Simulation summary

* KNbO3 (P4mm): DFT-r2SCAN median energy of the optical transitions 5.931 eV
* Y2CuInC (P4/mmm): DFT-PBEsol formation energy -0.3 eV/atom
* RbCuC2 (P42/mmc): DFT-r2SCAN onset of strong absorption (10 per μm) 2.413 eV, reflectance at 589 nm 17.51 %, refractive index at 589 nm 2.438, extinction coefficient at 589 nm 0.043, refractive index at 193 nm 1.500, extinction coefficient at 193 nm 0.392
* CuAgSc2S4 (P2221), (2,2) superlattice: HSE12s theoretical band gap 2.6 eV
* Mg4La6GaSn (Cmmm), 1 + 1 superlattice: DFT-HSE06 density of states within about 0.4 eV of the Fermi level 0.621 states/eV per atom
* HgRu2P (Cmcm): BEEF-vdW density of states within about 0.4 eV of the Fermi level 0.704 states/eV per atom
* Ag2InGaO4 (P2/c), 2 + 2 superlattice: WC (remark: doubtful: it includes the strain energy of another functional's geometry) formation energy -1.2 eV/atom
* K2ZrTiO6 (P2/m), 2 + 2 superlattice: MACE-MPA-0 (machine-learned potential) volume 14 Å³/atom